Calculated properties

At the HSE06 hybrid DFT level, In at the Ta position (In$_\text{Ta}$) in a-O$_{71.43}$Ta$_{28.57}$ (avg. over sites) (remark: this method missed its lab check; a learned potential made the glass; only 1 of 6 sites gave a value) shows a vertical defect level above E$_v$, charge state -2 to -1 of 0.12 eV and an E$_c$ − E$_{vert}$(-2→-1) of 4.77 eV.

At the r2SCAN+rVV10 level, amorphous Al51Ti49 oxide (remark: a learned potential made the glass) shows a harmonic vibrational heat capacity per unit mass at 500 K of 0.898 J/g·K and a harmonic vibrational heat capacity per unit mass at 600 K of 0.939 J/g·K.

At the r2SCAN+rVV10 level, a-(SiO$_2$)$_{0.95}$(BaO)$_{0.05}$ (remark: a learned potential made the glass) shows a minimum thermal conductivity κ$_{min}$ at room temperature from the Cahill model of 1.0 W/mK, a Cahill-Pohl lower limit to the thermal conductivity at high T of 1.2 W/mK, a v$_L$ of 5.64 km s⁻¹ and a shear-wave velocity V$_S$ of 3.40 km s⁻¹.

At the r2SCAN+rVV10 level, a-Ge$_{13}$Te$_{22}$Se$_{65}$ (at.%) (remark: a learned potential made the glass; this method failed its lab check; its conductivities tend to be low) shows an Allen-Feldman thermal conductivity at 600 K of 0.123 W/mK.